Calculated properties

crystal & symmetry & functional & result \\
\hline
Ni(VO)2(PO4)2 & P21/c & r2SCAN+U & average electron effective mass 5.80 mₑ \\
BaCdGeS₄ & #43 & r2SCAN+rVV10 & E(VB) − E(VB−1) 0.00 eV \\
Mg₈RuPt₂ & #71 & DFT-r2SCAN & Re(ε) at 633 nm -4.0; ε″(633 nm) 18 \\
Zr₂VN₂ & #12 & DFT-r2SCAN & E_f -1.5 eV per atom \\
La₂Pt₄AuSn₃ & #115 & DFT-r2SCAN & plasma frequency 4.11 eV; root-mean-square Fermi velocity 5.44 ×10⁵ m/s; bulk resistivity × electron mean free path 16.8 ×10⁻¹⁶ Ω m²; minimum plasma frequency 2.40 eV; ωp,max 4.74 eV; ρλ along the most favorable axis 12.8 ×10⁻¹⁶ Ω m² \\
Rb6O2BrCl & Cmmm & r2SCAN+rVV10 & Rb 4p electron count per atom (filled states) 6.0; occupied Rb 4p band center relative to the valence band maximum -11.73 eV; O 2p electron count per atom (filled states) 5.4; occupied O 2p band center relative to the valence band maximum -0.56 eV; Br 4p electron count per atom (filled states) 5.7; occupied Br 4p band center relative to the valence band maximum -4.33 eV \\
HfCo₃P₂ & #12 & DFT-r2SCAN & saturation magnetic polarisation Js 0.13 T; spin polarization P at the Fermi energy 30 % \\
Na₂PrErTe₄ & #10 & r2SCAN+rVV10 shifted to the HSE06 gap & refractive index along c* at a wavelength of 589 nm 2.79; index of refraction for b-polarized light (589 nm) 3.13; refractive index at 589 nm for light polarized along a 3.14 \\
CoPuBr₆ & #12 & r2SCAN+U+rVV10 & average electron effective mass 35.00 mₑ \\
TlAuH2F8 & P-1 & r2SCAN+rVV10 & mean atomic volume 11 Å³ per atom \\
CaPd₇Te₂ & #139 & DFT-r2SCAN & interband part of Im ε(ω) at a photon energy of 0.5 eV 35; interband part of Im ε(ω) at a photon energy of 0.75 eV 29; interband part of Im ε(ω) at a photon energy of 1 eV 23; interband part of Im ε(ω) at a photon energy of 1.25 eV 20; interband part of Im ε(ω) at a photon energy of 1.5 eV 17; interband part of Im ε(ω) at a photon energy of 2 eV 16 \\
Ag₃NbCl₈ & #21 & DFT-HSE06 & calculated lowest direct bandgap 1.95 eV; calculated band gap with SOC 1.92 eV \\
Tl₃Cd₂MnCl₉ & #164 & r2SCAN+U+rVV10 & absolute local spin moment on Mn including SOC 4.44 Bohr magnetons \\
Sr₃SbP & #62 & r2SCAN with spin–orbit coupling & Eg (r2SCAN+SOC) 1.42 eV \\
DyPSeS3 & P-1 & r2SCAN+rVV10 & in-plane me* 0.73 mₑ; density of states effective mass for electrons 1.7 mₑ; effective density of states for electrons at room temperature 5.6e+19 cm^-3; energy separation to the next conduction band 0.41 eV; hole effective mass 1.4 mₑ; in-plane effective mass of holes 1.4 mₑ \\
hexagonal MnInO₃ & #185 & r2SCAN+U & hole effective mass mh* in the (001) plane 5.6 mₑ; effective mass of holes in the c direction 38 mₑ \\
Zr₂IrPdCu₂Al₂ & #115 & DFT-r2SCAN & interband part of Im ε(ω) at a photon energy of 0.5 eV 14; interband part of Im ε(ω) at a photon energy of 0.75 eV 13; interband part of Im ε(ω) at a photon energy of 1 eV 29; interband part of Im ε(ω) at a photon energy of 1.25 eV 38; interband part of Im ε(ω) at a photon energy of 1.5 eV 22; interband part of Im ε(ω) at a photon energy of 2 eV 12 \\
TlSbH2Cl8 & P-1 & r2SCAN with spin–orbit coupling & valence-band spin splitting Δv 0.00 meV; valence-band spin-splitting constant 0.00 eV Å; energy separation of the spin-split conduction bands 0.00 meV; spin-splitting coefficient αCB 0.00 eV Å \\
LaGdCu2O2Te2 & P4mm & DFT-HSE06 & calculated lowest direct bandgap 2.13 eV; calculated band gap with SOC 1.93 eV \\
Mg₈PtCu₂ & #12 & DFT-r2SCAN & plasma frequency 6.06 eV; root-mean-square Fermi velocity 8.85 ×10⁵ m/s; bulk resistivity × electron mean free path 12.5 ×10⁻¹⁶ Ω m²; minimum plasma frequency 5.33 eV; ωp,max 6.43 eV; ρλ along the most favorable axis 11.3 ×10⁻¹⁶ Ω m² \\
PaRuV2O8 & Cmmm & r2SCAN+U & ΔE_hull 59 meV atom⁻¹; theoretical density 6.86 g/cm³; formation energy E_f calculated with spin–orbit coupling (SOC) -2.583 eV per atom \\
Gd7O12 & R-3 & DFT-r2SCAN & shear modulus 30.8 GPa; Young's modulus of elasticity 86.0 GPa; ν 0.40; theoretical density 7.70 g/cm³; inverse volume compressibility 138 GPa; Ranganathan–Ostoja-Starzewski anisotropy index 4.3 \\
La5BiTe4 & I4/mmm & r2SCAN+rVV10 & barycentre of the filled part of the Bi 6p band referenced to the Fermi energy -2.43 eV; Te 5s electron count per atom (filled states) 1.6; barycentre of the filled part of the Te 5s band referenced to the Fermi energy -12.25 eV; Te 5p electron count per atom (filled states) 4.4; barycentre of the filled part of the Te 5p band referenced to the Fermi energy -4.01 eV \\
BaMg₂MnH₈ & #164 & DFT-r2SCAN & E_f -0.4 eV per atom \\